| formula | system | functional | remark | core-level C 1s binding-energy shift (relative to C bonded to 2 C and 2 Co in gaseous CCTBA) [eV] |
|---|---|---|---|---|
| (101) surface of α-cristobalite SiO2 with a single-silanol density of 4.9 nm⁻² | C atom (in a molecule with no bond to the surface; bonded to 2 C and 2 Co) of intact adsorbed dicobalt hexacarbonyl tert-butylacetylene, 0.61 nm⁻² coverage | PBEsol ΔSCF on r2SCAN+rVV10 geometries | not checked against measurements | -0.42 |